crystal, case, method, remark, closest-approach distance at 1 eV [Å], closest-approach distance at 30 eV [Å], closest-approach distance at 100 eV [Å], closest-approach distance at 300 eV [Å], closest-approach distance at 1000 eV [Å], closest-approach distance at 3000 eV [Å]
an isolated pair of neutral Li and Y atoms, "lowest electronic state found, head-on collision, by centre-of-mass energy", scalar-relativistic CCSD(T), not checked against measurements, 1.980, 1.026, 0.725, 0.501, 0.307, 0.1764